* AlGaS$_2$Se (space group Cc, no. 9): HSE (remark: doubtful: it includes the strain energy of another functional's geometry) formation energy referenced to the I41md phases of Ga$_2$S$_2$Se and Al$_2$S$_2$Se 1.510 meV/atom